Simulation summary

(001) GaHf3N surface (Cmcm, No. 63)
functional: r2SCAN
surface formation energy: 2.2 J m-2

(22-3) SnMgAsP surface (Cc, No. 9)
functional: r2SCAN+rVV10
surface formation energy: 0.9 J m-2

(21-30) Ti6CSe2 surface (P-62m, No. 189)
functional: r2SCAN
surface formation energy: 1.2 J m-2

half-Heusler NbRuSb (F-43m), (100) surface
functional: r2SCAN
surface formation energy: 2.2 J m-2

(20-23) lambda-Fe2Mo surface
functional: r2SCAN
surface formation energy: 2.8 J m-2

(11-20) InPtPr surface (P-62m, No. 189)
functional: r2SCAN
surface formation energy: 1.1 J m-2

As2S5 (Fdd2), (110) surface
functional: r2SCAN
remark: perhaps lowered by a distortion
surface formation energy: 0.2 J m-2

Sr3CaIr2O9 (P-3m1), (01-12) surface
functional: r2SCAN
remark: perhaps lowered by a distortion
surface formation energy: 1.1 J m-2

(211) ZrGe surface (Pm-3m, No. 221)
functional: r2SCAN
remark: perhaps lowered by a distortion
surface formation energy: 0.4 J m-2

(001) MgS2C2N2 surface (C2/m, No. 12)
functional: r2SCAN
surface formation energy: 0.0 J m-2

(001) MoBa3O6 surface (P21/c, No. 14)
functional: r2SCAN
surface formation energy: 0.6 J m-2

(11-21) Al3Hf5C surface (P63/mcm, No. 193)
functional: r2SCAN
surface formation energy: 2.1 J m-2

(0001) InV2C surface (P63/mmc, No. 194)
functional: r2SCAN
surface formation energy: 1.7 J m-2

(110) scheelite-type Mo2SmLiO8 surface (I-4, No. 82)
functional: r2SCAN
surface formation energy: 0.8 J m-2

(11-24) BaSiTeO6 surface (P312, No. 149)
functional: r2SCAN
surface formation energy: 0.9 J m-2

(116) Sn2Ag2Pr surface (I4/mmm, No. 139)
functional: r2SCAN+rVV10
surface formation energy: 1.0 J m-2

(012) Ga4Co3Li surface (Pmmm, No. 47)
functional: r2SCAN
surface formation energy: 1.2 J m-2

(211) IrTa8 surface (I4/mmm, No. 139)
functional: r2SCAN+rVV10
surface formation energy: 3.3 J m-2

(100) GaSr2SbO6 surface (I4/m, No. 87)
functional: r2SCAN+rVV10
surface formation energy: 1.6 J m-2

(131) CuPdHf4 surface (Cmmm, No. 65)
functional: PBEsol
surface formation energy: 1.9 J m-2

(112) ThK5F9 surface (Cmc21, No. 36)
functional: r2SCAN+rVV10
surface formation energy: 0.5 J m-2

(111) GaPdY2 surface (P21/m, No. 11)
functional: r2SCAN
surface formation energy: 1.1 J m-2

(10-3) SbTeS3 surface (P21/m, No. 11)
functional: r2SCAN+rVV10
remark: perhaps lowered by a distortion
surface formation energy: 0.2 J m-2

(151) Rh2NiMg3 surface (Cmmm, No. 65), spin-paired calculation
functional: PBEsol
surface formation energy: 1.7 J m-2

(10-13) HfHoB4 surface (P6/mmm, No. 191)
functional: r2SCAN
surface formation energy: 2.8 J m-2

(110) Ti2La2O7 surface (C2/m, No. 12)
functional: r2SCAN
surface formation energy: 0.8 J m-2

LiCuIn2Te4 (I-4), (102) surface
functional: r2SCAN
surface formation energy: 0.4 J m-2

(100) Nb2PdO6 surface (C2/c, No. 15)
functional: r2SCAN+U
surface formation energy: 0.4 J m-2

(10-11) Ti2SiC MAX phase surface
functional: r2SCAN
surface formation energy: 2.3 J m-2

(010) CrB-type VB surface
functional: r2SCAN
surface formation energy: 4.1 J m-2

alpha-CuVO3 (R-3), (10-11) surface
functional: r2SCAN
surface formation energy: 0.5 J m-2

(011) Sc7Si2Te2 surface (Imm2, No. 44)
functional: r2SCAN
surface formation energy: 0.9 J m-2